DFT results

Calculations on Al substituting for Si in Fe5B2Si (Fmmm) (1 in 4) with r²SCAN yield a DOS near EF (about ±0.4 eV) of 0.550 states/eV per atom, a spin polarisation of the electronic states near the Fermi level of -37.98 %, a net spin magnetic moment per cell of 42.44 μ_B and a largest atomic spin magnetic moment of 2.469 μ_B.
Calculations on a (10-10) slab of Ag5Al intermetallic (~9 Å slab cut parallel to the {11-20} planes of the hexagonal parent structure) with PBEsol yield a work function φ of 4.42 eV.
With HSE06, we obtain for Cr3Pt5 intermetallic (#65) a computed Eg of 0.00 eV.
With r2SCAN+SOC, we obtain for a neutral C interstitial in PdTe2 (Pnma) (24-atom cell) a DOS near EF (about ±0.4 eV) of 0.418 states/eV per atom.
With r²SCAN, we obtain for a (010)-oriented surface of BaCu2Te2 (barium copper telluride) (#62) (slab thickness = 8.8 Å) a γ_surf of 0.45 J m-2.
Calculations on an atomically thin sheet of BGaNP (#12) (3-layer) with LDA yield an electron affinity (EA) of 4.41 eV.
Calculations on Sc2MoO6 (scandium molybdenum oxide) (#136) with HISS yield a computed smallest direct gap of 3.749 eV and a hole effective mass mh* harmonically averaged over directions of 1.967 mₑ.
With PBEsol, we obtain for Al substituting for Zn (site 2 of 2) in CdZnO2 (P2) (1 in 6) a computed E_gap (HOMO-LUMO) of 0.000 eV.
Calculations on gold at the magnesium position in MgSSe3Zn3 (#8) (on 1 of 4 sublattice sites) with r²SCAN yield a substitutional energy of 4.04 eV.
Calculations on Mn2Fe5Co intermetallic (#187) with PBEsol (remark: doubtful) yield a largest atomic spin magnetic moment of 0.185 μ_B.
With PET-MAD-S 1.6+D3(BJ) (machine-learned potential), we obtain for the Ag2AsBa2Sb(11-20) surface (#187) (slab thickness = 9.4 Å) a γ_surf of 0.90 J m-2.
With PET-OMat-S (machine-learned potential), we obtain for B4C2Rh4UY (#65) a polycrystalline shear wave velocity of 2.400 km/s and an elastic Debye temperature θD of 349.2 K.
Calculations on the (11-20) surface of Ni2In2Bi (P3m1) (4.4 Å film) with HSE06 (remark: doubtful) yield a DOS near EF (about ±0.2 eV) of 0.377 states/eV per atom.
Calculations on Zn substituting for Mn (8-fold site) in Mn3Al4 (I4/mmm) (1 in 15) with PET-OMat-S (machine-learned potential) yield a substitutional energy of 1.38 eV.
With HSE06, we obtain for the (100) surface of Cs3Ag2Cl3Br2 (I4/mmm) (10.2 Å film) a computed smallest direct gap of 4.005 eV.
With r2SCAN+SOC, we obtain for a neutral hafnium vacancy defect in HfZrNb2N4 (hafnium zirconium niobium nitride) (#156) (32 atoms/cell) a DOS near EF (about ±0.4 eV) of 0.303 states/eV per atom.
Calculations on neutral argon at an interstitial site in MgZnGa intermetallic (#12) (24 atoms/cell) with HSE06 yield a DOS near EF (about ±0.4 eV) of 0.267 states/eV per atom.
Calculations on indium at the hafnium position in Hf3Zn3N (hafnium zinc nitride) (#227) (on 1 of 12 sublattice sites) with HISS yield a DOS near EF (about ±0.4 eV) of 0.428 states/eV per atom.
Calculations on the (11-20) surface of Ru2Co2NiAl5 (R-3m) (8.2 Å film) with PBEsol yield a γ_surf of 2.46 J m-2.
Calculations on Na substituting for Cd in chalcopyrite CdSnP2 (I-42d) (1 in 10) with LAK (remark: doubtful: it includes the strain energy of another functional's geometry) yield a substitutional energy of 0.98 eV.
Calculations on tin at the phosphorus position (4-fold site) in MgP2 (magnesium phosphide) (#64) (on 1 of 24 sublattice sites) with MVS yield a computed largest gap near EF of 0.458 eV and a computed E_gap (HOMO-LUMO) of 0.000 eV.
With r²SCAN, we obtain for a neutral oxygen vacancy defect (site 1 of 4) in Cu2H2NaO10Se2 (#12) (34 atoms/cell) a mean outward relaxation of the nearest neighbours around the defect of -1.122 Å and a displacement d_max of the most displaced host atom of 1.168 Å.
Calculations on a (11-20)-oriented surface of MgVN2 (magnesium vanadium nitride) (#166) (slab thickness = 7.2 Å) with r²SCAN yield a work function φ of 3.70 eV.
With r2SCAN+SOC, we obtain for aluminum at the palladium position (4-fold site) in hexagonal GePd2 (8.33% Al doping) a DOS near EF (about ±0.4 eV) of 0.272 states/eV per atom.